formula  space group  method  net magnetic moment [μB/atom]
Hf6TaN7  R-3  r²SCAN  0.00